Simulation summary

GaSnVO5 (P-1) was studied in r2SCAN+U, where its formation energy equals -2.16 eV per atom.

Within r2SCAN+U, TiNbO3N (C2/m, no. 12) is found to have a formation energy of -2.61 eV per atom.

Pd4Au3Pb (P4/mmm) was studied in r2SCAN meta-GGA, where its formation energy equals -0.18 eV per atom.

Within rev-vdW-DF2, tetragonal LaC2 (I4/mmm, no. 139) is found to have a formation energy of -0.24 eV per atom. Experiment gives LaC2 (I4/mmm) a formation enthalpy of -17 kcal/mol (298 K).

HgBe5I12 (C2, no. 5) was studied in r2SCAN meta-GGA, where its formation energy equals -0.61 eV per atom.

Within rev-vdW-DF2, AgTe5 (Cmcm) is found to have a formation energy of 0.00 eV per atom.

Within r2SCAN meta-GGA, Mo2O3N (P21, no. 4) is found to have a formation energy of -1.63 eV per atom.

Rb4LiSn8TeBr3Cl16 (P1) was studied in HSEsol, where its formation energy equals -1.29 eV per atom.

AsTeSe2 (P1, no. 1) was studied in vdW-DF-cx, where its formation energy equals 0.03 eV per atom.

Ti2Ni2Cd (P4/mbm) was studied in r2SCAN meta-GGA, where its formation energy equals -0.33 eV per atom.

Within r2SCAN+rVV10, Sr15LaBi12Br4 (C2221, no. 20) is found to have a formation energy of -1.27 eV per atom.

Within HSE06 hybrid DFT, Sb4B2O9 (P21) is found to have a formation energy of -1.66 eV per atom.

Within r2SCAN+rVV10, Ta4WSb3As (Cm, no. 8) is found to have a formation energy of -0.24 eV per atom.

Within vdW-DF3-opt2, Ga4Si2As2TeSe3 (P3m1) is found to have a formation energy of -0.32 eV per atom.

Within r2SCAN meta-GGA, Pb2TiSnO6 (P4mm, no. 99) is found to have a formation energy of -2.06 eV per atom.

Within HSE06+D3, Ga8WO12Se2 (Pm, no. 6) is found to have a formation energy of -1.80 eV per atom.

Within HSE06 hybrid DFT, Si2Te3 (R3, no. 146) is found to have a formation energy of -0.14 eV per atom. In experiments on Si2Te3 (P-31c), the formation enthalpy is -18.3 kcal/mol (mass spectrometry of vapour).

Within r2SCAN meta-GGA, RhPtSi (F-43m) is found to have a formation energy of -0.87 eV per atom.

ScGeSbTe4 (Pnma, no. 62) was studied in r2SCAN meta-GGA, where its formation energy equals -0.56 eV per atom.

PtBe5 (F-43m, no. 216) was studied in r2SCAN meta-GGA, where its formation energy equals -0.48 eV per atom.

Within r2SCAN meta-GGA, TlNi3ScHf3Te8 (Pm, no. 6) is found to have a formation energy of -0.86 eV per atom.

Within DFT (PBEsol), La7Mg2N8 (P-3m1) is found to have a formation energy of -1.25 eV per atom.

Li6BeO4 (P42/nmc, no. 137) was studied in r2SCAN meta-GGA, where its formation energy equals -2.14 eV per atom.

Hf2CN (Fd-3m) was studied in r2SCAN meta-GGA, where its formation energy equals -1.58 eV per atom.

Within r2SCAN meta-GGA, Sc3HfTiN5 (R3m) is found to have a formation energy of -2.10 eV per atom.

YPtSb (F-43m) was studied in r2SCAN meta-GGA, where its formation energy equals -1.36 eV per atom.

Within r2SCAN meta-GGA, W3Al (Pm-3n, no. 223) is found to have a formation energy of -0.08 eV per atom.

Within HSEsol, ordered Ge0.75Si0.25O2 (Immm, no. 71) is found to have a formation energy of -2.08 eV per atom.

ordered Ta0.5Nb0.5N (P-6m2, no. 187) was studied in r2SCAN meta-GGA, where its formation energy equals -1.33 eV per atom.

Within r2SCAN meta-GGA, ScAlZr12N16 (P4/mmm) is found to have a formation energy of -1.85 eV per atom.

Within r2SCAN meta-GGA, Mg3MoN4 (P-43m, no. 215) is found to have a formation energy of -0.94 eV per atom.

Ni4VO4(PO4)F2 (P21/c) was studied in r2SCAN+U, where its formation energy equals -1.98 eV per atom.